Compound	Symmetry	System	Method	Remark	Calculated band gap [eV]	measured
MoSeTe	No. 186	2D sheet, 2 layers	HSE06@PBE	-	1.18	-
SnTiO4	No. 65	(100)-oriented surface, 10.0 Å film	HSE06	-	2.49	-
ordered AgBr0.5Cl0.5	No. 123	-	HSE06	doubtful: the step to a band edge, which was taken from another method's bands, may not hold here	2.01	-
RbGaF4	-	(100) film, about 7 Å thick (on the ordered crystal's own axes)	PBE	-	5.55	-
HfY2B6	No. 166	-	PBE	-	0.00	-
PtPdF6	No. 148	(11-20)-oriented surface, 7.9 Å film	PBEsol	doubtful: the gap is so narrow that the bands may be crossed or inverted	0.09	-
α-cristobalite SiO2	P41212	(100) surface, 10.1 Å film	r²SCAN	-	3.04	bulk SiO2 (amorphous): band gap = 9.3 eV (photoconductivity)
Ni3PtFe2	No. 123	(110)-oriented surface, 7.3 Å film	WC	-	0.00	-